gaseous BHBr, name: bromohydridoboron by G0W0@ωB97X-D3(BJ)//ωB97X-D3(BJ) (remark: not checked against measurements) → binding energy of occupied level 1, counted from the highest, with levels of like energy grouped 8.7 eV, binding energy of occupied level 2, counted from the highest, with levels of like energy grouped 11.6 eV, binding energy of occupied level 3, counted from the highest, with levels of like energy grouped 12.1 eV, binding energy of occupied level 4, counted from the highest, with levels of like energy grouped 13.8 eV, binding energy of occupied level 5, counted from the highest, with levels of like energy grouped 14.1 eV, binding energy of occupied level 6, counted from the highest, with levels of like energy grouped 16.7 eV
gaseous SnH(vinyl), name: hydrido(vinyl)tin by G0W0@ωB97X-D3(BJ)//ωB97X-D3(BJ) → binding energy of occupied level 1, counted from the highest, with levels of like energy grouped 8.6 eV
gaseous MoO2(OiPr), name: isopropoxodioxomolybdenum by G0W0@ωB97X-D3(BJ)//ωB97X-D3(BJ) (remark: not checked against measurements) → binding energy of occupied level 1, counted from the highest, with levels of like energy grouped 8.9 eV, binding energy of occupied level 2, counted from the highest, with levels of like energy grouped 11.1 eV, binding energy of occupied level 3, counted from the highest, with levels of like energy grouped 11.4 eV, binding energy of occupied level 4, counted from the highest, with levels of like energy grouped 12.1 eV, binding energy of occupied level 5, counted from the highest, with levels of like energy grouped 12.5 eV, binding energy of occupied level 6, counted from the highest, with levels of like energy grouped 12.7 eV
gaseous GeH, name: germylidyne radical by G0W0@ωB97X-D3(BJ)//ωB97X-D3(BJ) (remark: not checked against measurements) → binding energy of occupied level 1, counted from the highest, with levels of like energy grouped 7.7 eV, binding energy of occupied level 2, counted from the highest, with levels of like energy grouped 10.1 eV, binding energy of occupied level 3, counted from the highest, with levels of like energy grouped 10.5 eV, binding energy of occupied level 4, counted from the highest, with levels of like energy grouped 16.1 eV, binding energy of occupied level 5, counted from the highest, with levels of like energy grouped 16.8 eV
gaseous chd, name: 1,3-cyclohexadiene by G0W0@ωB97X-D3(BJ)//ωB97X-D3(BJ) → binding energy of occupied level 1, counted from the highest, with levels of like energy grouped 8.4 eV, binding energy of occupied level 2, counted from the highest, with levels of like energy grouped 11.1 eV, binding energy of occupied level 3, counted from the highest, with levels of like energy grouped 11.5 eV, binding energy of occupied level 4, counted from the highest, with levels of like energy grouped 12.0 eV, binding energy of occupied level 5, counted from the highest, with levels of like energy grouped 13.1 eV, binding energy of occupied level 6, counted from the highest, with levels of like energy grouped 13.7 eV
gaseous CFBrI2, name: bromofluorodiiodomethane by G0W0@ωB97X-D3(BJ)//ωB97X-D3(BJ) → binding energy of occupied level 1, counted from the highest, with levels of like energy grouped 9.7 eV, binding energy of occupied level 2, counted from the highest, with levels of like energy grouped 10.0 eV, binding energy of occupied level 3, counted from the highest, with levels of like energy grouped 10.3 eV, binding energy of occupied level 4, counted from the highest, with levels of like energy grouped 10.8 eV, binding energy of occupied level 5, counted from the highest, with levels of like energy grouped 11.0 eV, binding energy of occupied level 6, counted from the highest, with levels of like energy grouped 11.7 eV
gaseous Rh(SiH3), name: (silyl)rhodium by G0W0@ωB97X-D3(BJ)//ωB97X-D3(BJ) (remark: not checked against measurements) → binding energy of occupied level 1, counted from the highest, with levels of like energy grouped 8.2 eV, binding energy of occupied level 2, counted from the highest, with levels of like energy grouped 8.9 eV, binding energy of occupied level 3, counted from the highest, with levels of like energy grouped 9.6 eV, binding energy of occupied level 4, counted from the highest, with levels of like energy grouped 9.7 eV, binding energy of occupied level 5, counted from the highest, with levels of like energy grouped 10.0 eV, binding energy of occupied level 6, counted from the highest, with levels of like energy grouped 10.7 eV
gaseous GaH2Et, name: ethyldihydridogallium by G0W0@ωB97X-D3(BJ)//ωB97X-D3(BJ) → binding energy of occupied level 1, counted from the highest, with levels of like energy grouped 10.0 eV